Computed values

Within harmonic transition-state theory on RPBE//rev-vdW-DF2, H transfer from adsorbed HCOOH to adsorbed acac, giving Hacac* + HCOO*, on Ru(101̄5) (Hacac: acetylacetone (enol), acac: acetylacetonate) (remark: the barrier may be too low, as DFT didn't follow the whole path) is found to have a log10 of the forward rate constant in s⁻¹ (200 °C, per site at unit coverages) of 6.9, a log10 of the forward rate constant in s⁻¹ (300 °C, per site at unit coverages) of 7.8, a log10 of the forward rate constant in s⁻¹ (400 °C, per site at unit coverages) of 8.5 and a log10 of the backward rate constant in s⁻¹ (300 °C, per site at unit coverages) of 2.1.

the MoCl₄ + Al → MoCl₃ + AlCl reaction with all species adsorbed on Mo(110) was studied in harmonic transition-state theory on RPBE//rev-vdW-DF2 (remark: the saddle is only one stage's, and another may be higher; DFT didn't follow the whole path), where its log10 of the forward rate constant in s⁻¹ (200 °C, per site at unit coverages) equals 6.6, its log10 of the forward rate constant in s⁻¹ (300 °C, per site at unit coverages) equals 7.8, its log10 of the forward rate constant in s⁻¹ (400 °C, per site at unit coverages) equals 8.5 and its log10 of the backward rate constant in s⁻¹ (300 °C, per site at unit coverages) equals 6.5.

Within harmonic transition-state theory on r2SCAN+rVV10//rev-vdW-DF2, Rh–CH₃C(O)CHC(CH₂)O bond cleavage in Rh(CH₃C(O)CHC(CH₂)O)(C₂H₄)₂*, yielding Rh(C₂H₄)₂* and CH₃C(O)CHC(CH₂)O*, on Rh(111) (remark: the same calculation in rev-vdW-DF2 missed its lab check on barriers; the slab's lower magnetic state isn't used) is found to have a log10 of the forward rate constant in s⁻¹ (200 °C) of 9.6, a log10 of the forward rate constant in s⁻¹ (300 °C) of 10.3, a log10 of the forward rate constant in s⁻¹ (400 °C) of 10.8 and a log10 of the backward rate constant in s⁻¹ (300 °C, per site at unit coverages) of 9.1.